Task: estimate the r²SCAN+rVV10 result for the reaction SnH4(g) → SnH3* + H* (dissociative adsorption) at the two atoms of one dimer (bare Si and bare Si) on 2×1-reconstructed Si(001) with all other surface sites terminated by Cl (lateral cell size 2.36 nm²) (remark: so low a frequency is only rough).
Answer: lower bound for the imaginary frequency ν‡ at the saddle point 27 cm^-1

Task: estimate the r²SCAN+rVV10 result for the etch step (*O)2Si(OH)2 + HF(g) → (*O)SiF(OH)2 + *OH (HF breaking the Si-O back bond, with a neighbouring group of the surface as the proton's relay) on amorphous SiO2 surface bearing 4.1 OH per square nanometre (initial Si site coordination: 4 O at 1.60/1.63/1.64/1.64 Å, A_cell = 1.45 nm²) (remark: one patch of a glass that a learned potential made; one site of one small amorphous model; the surface is metastable, as it has a lower form).
Answer: lower bound on ν‡, the imaginary frequency at the saddle point 60 cm^-1